Calculated properties

Task: estimate the r2SCAN molecular dynamics result for the recoil ejection of Ru from the surface of bare Ru(10-10) (kick 50° from the outward normal at a random open azimuth to the Ru atom, which has 8 Ru-Ru bonds to the surface and is outermost, 0.92 nm² cell at 0 K, one trajectory after a recoil of 17.2 eV).
Answer: restoring force on Ru at 132.71 fs 1.44 eV/Å, restoring force on Ru at 177.47 fs 0.46 eV/Å and restoring force on Ru at 234.12 fs 0.26 eV/Å